r²SCAN on r²SCAN+rVV10 geometries predicts that a surface Ru atom (bonded to H, O and 9 Ru; 1.1 Å below the adsorbate-free surface's top heavy atom; one of 2 alike) beside reacted HI (split into I (on Ru) and H (on Ru)) on Ru(0001)-p(2×2)-O (θ = 1/4, hcp sites) (surface coverage 0.99 nm⁻²) (remark: other products may be lower) has a Q_Bader of Ru (ground state) of 0.27 e and a Bader charge of Ru with the core hole (hole charge included) of -0.05 e.